crystal  symmetry  case  theory  remark  result
monoclinic Ag2 As1 Bi1 O6  #5  -  GAM  doubtful: the cell and its end members may not have kept one structure  alloy formation enthalpy from the C2/m parent compounds AgAsO$_{3}$ and AgBiO$_{3}$ 19.85 meV/atom
tetragonal Ag2 Y1 Zn2  #139  under biaxial strain of +1.2% in the (110) plane  HSEsol  -  computed energy band gap 0.00 eV
orthorhombic Au1 Hf2 Pt1  #65  -  HISS  -  DOS within ~0.2 eV of E$_{F}$ 0.601 states/eV per atom; average electron speed at the Fermi level 5.542 10⁵ m/s
trigonal Ca1 Ga2 In2  #164  -  PBEsol  -  ρλ along the c-axis 13.53 10⁻¹⁶ Ω m²
SnSi11  Pmm2  -  HLE17  -  computed lowest direct bandgap 1.159 eV
rhombohedral F6 Mg1 Pb1  #148  -  SevenNet-0 (machine-learned potential)  -  E$_{form}$ -2.49 eV per atom
Pt2PdSi  Fmmm  -  HSE06  -  computed energy band gap 0.00 eV
triclinic As2 Cd2 Ge2 P2 Pb1 Sn1  #1  -  HSE06  -  ω$_{max}$(Γ) of the simulation cell 329.6 cm⁻¹; alloy formation enthalpy from the P1 parent compounds CdSnGePAs and CdPbGePAs 3.766 meV/atom